Task: estimate the HSE result for CsRbOsO4 in I-4.
Answer: shear modulus (Hill average) 3.42 GPa, Young's modulus (Hill average) 9.50 GPa, energy of mixing from Rb2OsO4 and Cs2OsO4 in the I-42m structure -0.283 meV/atom, Poisson's ratio (Hill average) 0.391, longitudinal speed of sound in a polycrystal 2.171 km/s and transverse speed of sound in a polycrystal 0.920 km/s

Q: What does EAM (force field) give for intermetallic TaMoFe4 in #164?
A: The shear modulus (Hill average) is 87.94 GPa, the Young's modulus (Hill average) is 232.3 GPa, the elastic constant C11 is 345.5 GPa, the elastic constant C12 is 155.5 GPa, the elastic constant C13 is 151.2 GPa and the elastic constant C33 is 340.1 GPa.

Q: What does PET-OMat-S (machine-learned potential) give for intermetallic NbV3Au2 in #38?
A: The shear modulus (Hill average) is 44.16 GPa, the Young's modulus (Hill average) is 121.9 GPa, the highest zone-centre vibration of the computed cell is 278.1 cm⁻¹, the energy of mixing from Nb2Au and V2Au in the Fmmm structure is 12.60 meV/atom, the Poisson's ratio (Hill average) is 0.380 and the longitudinal speed of sound in a polycrystal is 4.497 km/s.

Q: What does MACE-MPA-0 (machine-learned potential) give for Hf4Ni2AsP in P-1?
A: The shear modulus (Hill average) is 72.90 GPa, the Young's modulus (Hill average) is 188.3 GPa, the highest zone-centre vibration of the computed cell is 303.8 cm⁻¹, the energy of mixing from Hf2NiP and Hf2NiAs in the P21/m structure is 2.078 meV/atom, the Poisson's ratio (Hill average) is 0.291 and the longitudinal speed of sound in a polycrystal is 4.601 km/s.

Q: What does Stillinger-Weber (force field) give for Cd3ZnSe3Te in #8?
A: The shear modulus (Hill average) is 28.48 GPa, the Young's modulus (Hill average) is 72.84 GPa, the Poisson's ratio (Hill average) is 0.279, the longitudinal speed of sound in a polycrystal is 4.028 km/s, the transverse speed of sound in a polycrystal is 2.231 km/s and the elastic Debye temperature is 244.2 K.

Task: estimate the PET-OMAD-S+D3(BJ) (machine-learned potential) result for Cd2Zn3S3Se2 in Imm2.
Answer: shear modulus (Hill average) 23.29 GPa, Young's modulus (Hill average) 62.84 GPa, Poisson's ratio (Hill average) 0.349, longitudinal speed of sound in a polycrystal 4.428 km/s, transverse speed of sound in a polycrystal 2.133 km/s and elastic Debye temperature 255.2 K

Q: What does PET-MAD-S 1.6 (machine-learned potential) give for Ge4Sn3Si3C6 in #8?
A: The shear modulus (Hill average) is 78.67 GPa, the Young's modulus (Hill average) is 196.1 GPa, the highest zone-centre vibration of the computed cell is 844.1 cm⁻¹, the energy of mixing from Ge2Si3C3 and Ge2Sn3C3 in the Pm structure is 35.49 meV/atom, the Poisson's ratio (Hill average) is 0.246 and the longitudinal speed of sound in a polycrystal is 6.515 km/s.

Q: What does PET-OMat-S (machine-learned potential) give for Nb3CrAl2C2 (niobium chromium aluminum carbide) in #156?
A: The shear modulus (Hill average) is 104.3 GPa, the Young's modulus (Hill average) is 257.0 GPa, the elastic constant C11 is 289.1 GPa, the elastic constant C12 is 82.52 GPa, the elastic constant C13 is 109.7 GPa and the elastic constant C33 is 254.6 GPa.

Q: What does MACE-MPA-0 (machine-learned potential) give for PdPt3Te3Se5 in R3?
A: The shear modulus (Hill average) is 28.10 GPa, the Young's modulus (Hill average) is 75.40 GPa, the highest zone-centre vibration of the computed cell is 167.1 cm⁻¹, the energy of mixing from PdPt3Se8 and PdPt3Te8 in the R-3 structure is -8.759 meV/atom, the Poisson's ratio (Hill average) is 0.342 and the longitudinal speed of sound in a polycrystal is 3.540 km/s.

Q: What does Stillinger-Weber (force field) give for CdHg4Se3STe in C2221?
A: The shear modulus (Hill average) is 19.83 GPa, the Young's modulus (Hill average) is 52.72 GPa, the highest zone-centre vibration of the computed cell is 329.2 cm⁻¹, the energy of mixing from CdHg4Se4Te and CdHg4S4Te in the I-4m2 structure is -0.387 meV/atom, the Poisson's ratio (Hill average) is 0.330 and the longitudinal speed of sound in a polycrystal is 3.192 km/s.

Q: What does PET-OMAD-S (machine-learned potential) give for CsRbNbVN4 in #216?
A: The shear modulus (Hill average) is 30.24 GPa, the Young's modulus (Hill average) is 82.71 GPa, the elastic constant C11 is 128.0 GPa, the elastic constant C12 is 92.25 GPa, the elastic constant C44 is 43.00 GPa and the highest zone-centre vibration of the computed cell is 1065 cm⁻¹.

Q: What does PET-MAD-S 1.6 (machine-learned potential) give for Ru10SiGe in #12?
A: The shear modulus (Hill average) is 104.2 GPa, the Young's modulus (Hill average) is 274.2 GPa, the highest zone-centre vibration of the computed cell is 267.4 cm⁻¹, the energy of mixing from Ru5Ge and Ru5Si in the Cmmm structure is 1.703 meV/atom, the Poisson's ratio (Hill average) is 0.316 and the longitudinal speed of sound in a polycrystal is 5.851 km/s.

Task: estimate the Stillinger-Weber (force field) result for CdZn3S3Te in #44.
Answer: shear modulus (Hill average) 33.09 GPa, Young's modulus (Hill average) 87.00 GPa, highest zone-centre vibration of the computed cell 433.4 cm⁻¹, Poisson's ratio (Hill average) 0.315, longitudinal speed of sound in a polycrystal 5.075 km/s and transverse speed of sound in a polycrystal 2.639 km/s

Q: What does r²SCAN give for Hg2OS in #122?
A: The shear modulus (Hill average) is 8.15 GPa, the Young's modulus (Hill average) is 23.61 GPa, the elastic constant C11 is 80.16 GPa, the elastic constant C12 is 70.39 GPa, the elastic constant C13 is 72.77 GPa and the elastic constant C33 is 84.90 GPa.

Task: estimate the PET-OMAD-S (machine-learned potential) result for HfW3Mo4N8 in Pm.
Answer: shear modulus (Hill average) 197.2 GPa, Young's modulus (Hill average) 493.9 GPa and Poisson's ratio (Hill average) 0.252

Task: estimate the GGA-PBEsol result for SrCaGe (strontium calcium germanide) in #189.
Answer: shear modulus (Hill average) 24.93 GPa, Young's modulus (Hill average) 60.64 GPa, elastic constant C11 64.24 GPa, elastic constant C12 22.85 GPa, elastic constant C13 19.53 GPa and elastic constant C33 68.10 GPa

Q: What does GGA-PBEsol give for In2Ga3AsSb4 in R3m?
A: The shear modulus (Hill average) is 26.21 GPa, the Young's modulus (Hill average) is 66.89 GPa, the elastic constant C11 is 87.95 GPa, the elastic constant C12 is 32.44 GPa, the elastic constant C13 is 27.56 GPa and the elastic constant C33 is 96.87 GPa.

Task: estimate the r²SCAN result for intermetallic Rh2ZnPdBi8 in #139.
Answer: shear modulus (Hill average) 22.81 GPa, Young's modulus (Hill average) 62.32 GPa, Poisson's ratio (Hill average) 0.366, longitudinal speed of sound in a polycrystal 3.153 km/s, transverse speed of sound in a polycrystal 1.448 km/s and elastic Debye temperature 163.8 K

Task: estimate the MACE-MPA-0 (machine-learned potential) result for HfNbMn2 in P4/mmm.
Answer: shear modulus (Hill average) 82.85 GPa, Young's modulus (Hill average) 217.4 GPa, elastic constant C11 352.3 GPa, elastic constant C12 108.3 GPa, elastic constant C13 115.9 GPa and elastic constant C33 347.6 GPa

Q: What does MACE-MPA-0 (machine-learned potential) give for RbK5AsBi in P-6m2?
A: The shear modulus (Hill average) is 4.86 GPa, the Young's modulus (Hill average) is 12.79 GPa, the elastic constant C11 is 19.34 GPa, the elastic constant C12 is 12.68 GPa, the elastic constant C13 is 4.02 GPa and the elastic constant C33 is 23.94 GPa.

Task: estimate the PET-MAD-S 1.6 (machine-learned potential) result for RaAgSF in #129.
Answer: shear modulus (Hill average) 18.01 GPa, Young's modulus (Hill average) 48.17 GPa, elastic constant C11 86.32 GPa, elastic constant C12 27.26 GPa, elastic constant C13 39.60 GPa and elastic constant C33 60.74 GPa

Task: estimate the PET-OMat-S (machine-learned potential) result for Zr2Co2Al in P4/mbm.
Answer: shear modulus (Hill average) 43.55 GPa, Young's modulus (Hill average) 118.2 GPa, elastic constant C11 182.7 GPa, elastic constant C12 102.0 GPa, elastic constant C13 123.4 GPa and elastic constant C33 175.4 GPa

Q: What does EAM (force field) give for Co2Pt3NiCuAu in #2?
A: The shear modulus (Hill average) is 52.73 GPa, the Young's modulus (Hill average) is 145.7 GPa, the highest zone-centre vibration of the computed cell is 268.4 cm⁻¹, the energy of mixing from Co2Pt3NiCu2 and Co2Pt3NiAu2 in the C2/m structure is -6.987 meV/atom, the Poisson's ratio (Hill average) is 0.382 and the longitudinal speed of sound in a polycrystal is 4.121 km/s.

Q: What does HSE give for LiAgAlGaS4 in #82?
A: The shear modulus (Hill average) is 23.81 GPa, the Young's modulus (Hill average) is 62.50 GPa, the elastic constant C11 is 77.11 GPa, the elastic constant C12 is 40.84 GPa, the elastic constant C13 is 47.71 GPa and the elastic constant C33 is 73.73 GPa.